DFT results

Compound	Space group	Case	Method	Remark	Result
CeTi7O16	Cm, monoclinic	-	DFT (r2SCAN)	-	bulk elastic modulus 148 GPa
Pb3CdRu4O14	R-3m, rhombohedral	-	r2SCAN, Reuss's bound at 300 K	-	bulk modulus (Reuss bound) at 300 K calculated with r²SCAN 149.3 GPa
NaBiTeS	F-43m, cubic	-	r2SCAN+rVV10	-	bulk elastic modulus 41 GPa
CuAu-I-type GaSb0.5As0.5	-	-	r2SCAN+rVV10	-	V/N 25.4 Å3/atom
CdZn3O4	P-43m	ion: O, by: vacancy, directions: 3	HSE06 (on a learned potential's structures, which DFT didn't relax again where its forces were small, with any size correction from that potential's own relaxations, and in HSE06's lattice)	here with no correction for the supercell's size	O vacancy migration barrier for 3D diffusion (HSE06) 0.80 eV
PmCd2F7	P63/mmc, hexagonal	-	hybrid DFT (HSE06)	4f levels left out	calculated smallest direct gap 6.28 eV; bandgap calculated with spin–orbit coupling (SOC) 5.80 eV
RaPd5	P6/mmm	-	DFT (PBEsol)	-	mass per unit volume 10.99 g/cm³; decomposition energy (negative if stable) -4 meV/atom; electronic density of states at the Fermi level N(EF) 0.98 per eV per atom
SrSi(BO3)2	Ibam, orthorhombic	-	DFT (r2SCAN)	-	calculated band-gap energy 5.32 eV
YCoAl	Imma, orthorhombic	(100) face	DFT (r2SCAN)	-	γ_surf 1.36 J m-2
Nb5Pd5Te2	P-4m2	-	DFT (r2SCAN)	-	bulk elastic modulus 52 GPa
AuAlTe2	I-42d, tetragonal	-	hybrid DFT (HSE06)	-	magnetic moment per atom 0.00 μ_B/atom
CuSb(PO4)2	C2/m, monoclinic	-	hybrid DFT (HSE06)	-	calculated band-gap energy 2.06 eV
Cs2Rb2Ge4Ta2O15	C2	-	DFT (PBEsol)	-	V/N 17.2 Å3/atom
V7Ru8Ga7	Cmmm, orthorhombic	(010) face	DFT-LDA	-	γ_surf 0.88 J m-2
KNaAs3	Fddd, orthorhombic	-	DFT (r2SCAN)	-	calculated band-gap energy 0.53 eV
LuNiSi2	Cmcm, orthorhombic	(110) face, no spin	DFT (r2SCAN)	-	γ_surf 1.60 J m-2
Li4Pt21Cu14	C2/m	-	DFT (r2SCAN)	-	electronic density of states at the Fermi level N(EF) 0.44 per eV per atom
La3YSe6	R-3, rhombohedral	-	DFT (r2SCAN)	-	enthalpy of formation -2.27 eV atom⁻¹
HgCd4ZnTe2Se4	Cm, monoclinic	-	r2SCAN+rVV10	-	V/N 29.3 Å3/atom
LiSrGaN2	P21/c, monoclinic	-	r2SCAN+U ΔSCF, scaled to measurement	-	estimated E_abs (Ce³⁺, lowest 4f→5d) 2.11 eV
MoIr2	P21/m, monoclinic	-	DFT (r2SCAN)	-	enthalpy of formation -0.37 eV atom⁻¹
Ta5Ga2Sn	Fmmm, orthorhombic	(001) face	DFT (r2SCAN)	-	work function φ 4.00 eV
Pd3Pb3Bi4	I4/m, tetragonal	(116) face	r2SCAN+rVV10	-	work function φ 4.17 eV
Y2Zr11C12	P-3, trigonal	-	DFT (r2SCAN)	-	mass per unit volume 6.26 g/cm³; decomposition energy (negative if stable) 51 meV/atom; cohesive energy per atom 7.37 eV atom⁻¹; electronic density of states at the Fermi level N(EF) 0.15 per eV per atom
ordered Zr3Si2Se0.25S0.75	P-1, triclinic	-	DFT-LDA	-	calculated band-gap energy 0.00 eV
SrCaN	C2/m, monoclinic	-	vdW-DF-cx	-	mass per unit volume 3.03 g/cm³; decomposition energy (negative if stable) 4 meV/atom; electronic density of states at the Fermi level N(EF) 0.31 per eV per atom
YSc2Ge6SbTe12	C2/m, monoclinic	(010) face	DFT (r2SCAN)	-	γ_surf 0.28 J m-2
K3GaCrN4	Pnna, orthorhombic	-	hybrid DFT (HSE06)	-	calculated smallest direct gap 2.05 eV
LiPaO3	I41/amd	-	r2SCAN+rVV10	-	Wulff-averaged surface energy 0.81 J m-2; area fraction of the dominant facet family in the Wulff shape 62 %; Wulff shape flatness 2.2; equilibrium crystal shape (ECS) elongation 1; ECS sphericity 0.81; energy of formation for a particle 5 nanometres in size -3.363 eV atom⁻¹
Sn2Nb2O7	Cc	-	SCAN	-	V/N 14.0 Å3/atom
Li3Cu2Al5S10	Pna21, orthorhombic	-	DFT (r2SCAN)	-	mass per unit volume 2.61 g/cm³; decomposition energy (negative if stable) 5 meV/atom; cohesive energy per atom 4.27 eV atom⁻¹
CaMg2Pt	Pnma, orthorhombic	-	DFT (r2SCAN)	-	enthalpy of formation -0.68 eV atom⁻¹